r2SCAN meta-GGA gives ScAg3 (P4/nmm) a theoretical density of 8.078 g/cm³, a mean nearest-neighbour (NN) spacing of 2.870 angstrom, a lattice parameter along the a axis of 3.471 angstrom, a unit-cell edge length c of 12.58 angstrom and an average of the 12 shortest interatomic distances from the Sc site of 3.162 angstrom.

MACE-MPA-0 (machine-learned potential) gives Pd12CoSn3 (P4/mmm) a ΔE_f of -0.36 eV atom⁻¹.

GGA-PBEsol gives B2 WMo (+2% biaxial strain in the (001) plane) a density of states N(E) averaged over approximately E_F ± 0.2 eV of 0.547 states/eV per atom, a Fermi velocity averaged over the Fermi surface of 6.154 10⁵ m/s, a strain energy per atom of 21.29 meV per atom and an average in-plane stress (tensile positive) of 10.95 GPa.

GGA-PBEsol gives LuAlB2O6 (R-3) a C33 of 229.7 GPa, a C44 of 81.71 GPa, a 50th-percentile optical transition energy of 11.25 eV, a Poisson's ratio (Hill) of 0.285, a polycrystalline longitudinal elastic wave velocity v_l of 7.403 km s⁻¹ and a S-wave velocity of the polycrystalline material of 4.062 km s⁻¹.

PBEsol+DMFT gives Sc2CrNi9 (P4/mmm) (+1.5% uniaxial strain along [001]) a largest screened d-shell local moment in the paramagnetic phase of 1.679 Bohr magnetons, a maximum instantaneous local moment of a d shell of 2.618 Bohr magnetons and a quasiparticle mass renormalisation of 2.333.

r²SCAN+D3(BJ) predicts that C4N5Se3 (P-1) (+1% biaxial strain in the (001) plane) has a strain energy per atom of 0.427 meV per atom and an average in-plane stress (tensile positive) of 0.437 GPa.

PET-OMat-S (machine-learned potential) gives HfNbCoSi2 (C2/m) (+3% biaxial strain in the (010) plane) a strain energy per atom of 18.37 meV per atom and an average in-plane stress (tensile positive) of 6.642 GPa.

r2SCAN meta-GGA predicts that BaTaRhO6 (P312) has a ΔE_f of -2.26 eV atom⁻¹.

GGA-PBEsol gives Co3Sn4 (R-3m) (remark: without LO-TO splitting) a highest Γ-point phonon frequency of 192 cm^-1.

DFT-LDA gives Sr4PbS5 (I4/mmm) an atomic volume of 25.8 Å3/atom.

HSE06 hybrid DFT gives Pt4NiAl2Co3 (Amm2) a theoretical bandgap energy of 0.00 eV.

MACE-MPA-0+D3(BJ) (machine-learned potential) gives Ga4Se3S (P6_3mc) an atomic volume of 24.1 Å3/atom.